Q: What does harmonic transition-state theory on rev-vdW-DF2 give for the surface reaction Ta(CH3)3Cl2_ad → Ta(CH2)(CH3)2Cl2_ad + H_ad on Al-terminated Al3Ta(110) in the presence of 7.2 coadsorbed Cl per nm² (1.4 nm² cell) (remark: this method missed its lab check on clean surfaces' barriers; the surface itself rearranges; the layer rearranges into a lower form than its reference; the layer has a lower arrangement that the search missed; counts from the reactant's rearranged layer; may include a further rebuilding of the surface; a lower path may have been missed; may be too fast, as any rise to the separated fragments isn't counted)?
A: The lg(k_fwd/s⁻¹) at 200 °C is -3.2, the lg(k_fwd/s⁻¹) at 300 °C is -0.4 and the lg(k_fwd/s⁻¹) at 400 °C is 1.6.

Task: estimate the r²SCAN result for H in an interstitial position next to a Te-on-As substitution in gallium(III) arsenide (GaAs) (in its lowest form at each charge) (remark: the pair may not be bound).
Answer: min eig(Pij), elastic dipole tensor, q = +2, EF − E_VBM = 0 (positive for expansion) 11.5 eV, second-largest principal value of the elastic dipole tensor Pij at q = +2 with the Fermi level at the valence band edge (positive sign for expansion) 11.9 eV and largest principal value of the elastic dipole tensor in charge state +2 with the Fermi level at the VBM (positive for lattice expansion) 15.1 eV

Task: estimate the GGA-PBEsol result for bismuth cluster containing 5 atoms, supported on platinum(111) (unreacted with the surface) (remark: the same calculation in r2SCAN+rVV10 missed its lab check; a larger cell may hold a lower, longer shape).
Answer: energy difference between heaped or upright and flat-lying structures (former minus latter) 2.14 eV

Q: What does rev-vdW-DF2 give for adsorbed SiH2CH3 on tetragonal MoSi2(112) (Si termination, 16.9 F/nm² preadsorbed) (1.24 nm² cell) (remark: the surface itself rearranges; the layer rearranges into a higher form than its reference, and a lower one may exist; an adsorbed state may be short-lived; the layer has a lower arrangement that the search missed; may include a further rebuilding of the surface)?
A: The q_Bader(ads) is 0.41 e, the change in surface work function after adsorption is -0.42 eV and the maximum harmonic vibrational wavenumber of the adsorbate is 3072 cm-1.

Q: What does r2SCAN+rVV10 give for the band of the Hf-O stretch of O bonded to Hf and two La (one mode per cell) at the reacting site after the step HfCl4 → HfCl3* + Cl* on bare hexagonal La2O3(0001) (1.2 nm² cell) (remark: not checked against measurements; other bonds also changed, which the equation doesn't show; the product may have lower forms)?
A: The IR intensity per cell with the field normal to the surface is 110 km/mol.

Q: What does r2SCAN+rVV10 give for the band of the C-C stretch of CH3 bonded to C (the 3rd highest in wavenumber of 3 such; 2 modes per cell) at the reacting site after the step Si-H* + Mo(NtBu)2(NMe2)2 → Si-Mo(NtBu)2(NMe2)* + HNMe2 on Si(100)-(2×1), with one H on each dimer atom (1.2 nm² cell) (remark: the product may have lower forms)?
A: The min. harmonic freq. in the band is 813 cm-1 and the ν̃_harm of the band's highest-wavenumber component is 817 cm-1.

Task: estimate the rev-vdW-DF2 result for the reaction Sc(Me-amd)Cp2* → Sc(cyclo[CCHCHCHCH])(Me-amd)(Cp)* + H* on Sc/Si-terminated ScSi(010) (axes c < a < b) (Me-amd: N,N'-dimethylacetamidinate) (remark: this method missed its lab check; an adsorbate's ring lies on the surface, and has nearly left its metal).
Answer: forward barrier Ea,fwd, referenced to the adsorbed reactant 0.94 eV

Q: What does HSE give for an I-on-Se substitution in cubic Zn3MgSe4 (space group P-43m) (an ordered alloy) (remark: this method missed its lab check)?
A: The maximum stable charge state, q_max is 1 e and the lower limit of the stable charge states is 0.00 e.